Simulation summary

According to DFT (PBEsol), UNiC2 in P4/nmm has an enthalpy of formation of -0.17 eV/atom.
At the DFT (r2SCAN) level, Mg3Zn3Se5Te in P3m1 shows a m_h* (harmonic average over directions) of 0.348 mₑ and a median optical excitation energy of 6.012 eV.